Crystal, Symmetry, Case, Functional, Remark, Result
CsRbNa2Cd2O4, C2, -, r2SCAN, -, formation energy from the elements -1.34 eV/atom
LuAg4, C2/m, "neutral Lu on the Ag site, 30-atom supercell", r2SCAN, -, mean radial displacement of the defect's first coordination shell (positive outward) 0.054 Å; maximum host-atom displacement 0.185 Å
Ca2Ni2GaC, Immm, "neutral C vacancy, 24-atom cell", PBEsol, -, density of electronic states g(E) within roughly 0.4 eV on either side of the Fermi level 0.484 states/eV per atom
Cs2TlMnCl6, -, "(110)-oriented film, film thickness ~8 Å, plane indexed on the ordered lattice, I replacing the outermost Cl atoms", HSEsol, doubtful: this k-mesh is coarse for a metal, electron work function 5.88 eV
CaMg2AsSb, P3m1, "(11-20) surface, 6.7 Å film", HSE06, -, theoretical minimum vertical band gap 1.500 eV
MgFe3C, R-3m, "substitutional O impurity at the C site, site fraction 1/7", PBEsol, -, "cell length a 5.342 Å; unit-cell edge length c 6.536 Å; doped-site bond distance d_avg, averaged over the 6 nearest neighbours 1.899 Å; volume change per atom 0.395 %"
K3H2F, Immm, "substitutional O impurity at the F site, site fraction 1/5", HISS, -, theoretical E_LUMO − E_HOMO 3.075 eV; total spin magnetic moment of the cell 1 μ_B; largest on-site spin moment 0.951 μ_B
AuHf, P4/nmm, -, PET-MAD-S 1.6 (machine-learned potential), -, formation energy from the elements -0.56 eV/atom
VCoSi, P-62m, "neutral vanadium on the Co site, 27 atoms per supercell, pure elements as reference", PET-OMat-S (machine-learned potential), -, energy of formation 0.27 eV
Zr4Ag, I4/mmm, "neutral interstitial C atom, 25-atom host supercell, Zr-rich regime", r2SCAN+SOC, -, energy of formation -1.65 eV
Hf6C3N2O, P-1, "neutral N on the C site (site 1 of 2), 36-atom supercell", HSE06, -, density of electronic states g(E) within roughly 0.4 eV on either side of the Fermi level 0.199 states/eV per atom
Pt3In(0001) surface, P63/mmc, 11.5 Å thin film, r2SCAN+rVV10, -, surface energy 1.78 J/m²
MgWRh2, P4/mmm, -, HISS, -, theoretical energy band gap 0.00 eV
GaTaO4(010) surface, Pna21, 4.6 Å thin film, r2SCAN, -, surface energy 1.76 J/m²
Hf3ZrSe4H8, R3m, -, r2SCAN0, doubtful: it includes the strain energy of another functional's geometry, mixing energy relative to HfSeH2 and ZrSeH2 in the R3m structure -0.340 meV per atom
Sn4Si2Ge5N, Amm2, two solute atoms far from each other, PBEsol, "doubtful: the cells may differ in a second way, such as a distortion that only some of them made, so their differences needn't come from the stated change", pair binding energy (negative = bound) 0.638 eV
NaLi3Ti4Ir4Sn4, P-43m, -, LDA, -, hole conductivity effective mass (directional harmonic mean) 0.869 m0
Cs2ThI6(0001) surface, P-3m1, 13.7 Å thin film, PBEsol, -, E_vac − E_CBM 2.70 eV
Cd2Hg2SSe3, P3m1, -, PBEsol, -, incompressibility 53 GPa
Ba2SrO3, Fddd, "substitutional Cl impurity at the O site (site 1 of 2), site fraction 1/12", HSE06, doubtful: it includes the strain energy of another functional's geometry, ΔE_sub 2.24 eV
TaRuCoGa(110) surface, F-43m, 6.4 Å thin film, PBEsol, -, magnetic moment 0.00 μB per atom
CsCl-type TiCo, -, "substitutional Bi impurity at the Co site, site fraction 1/16", r2SCAN+rVV10, doubtful: it includes the strain energy of another functional's geometry, ΔE_sub 2.28 eV
CaPt3PdB, P6/mmm, "substitutional Sr impurity at the Ca site (18-fold site), doped with 16.7% strontium", HSE06, -, density of electronic states g(E) within roughly 0.4 eV on either side of the Fermi level 0.318 states/eV per atom
Co3Sn2Se2, R-3m, "Pb substituting for Sn (8-fold site), 1 in 8", LDA, -, density of electronic states g(E) within roughly 0.4 eV on either side of the Fermi level 0.701 states/eV per atom; degree of spin polarisation around EF 3.02 %; total spin magnetic moment of the cell 3.117 μ_B; largest on-site spin moment 0.266 μ_B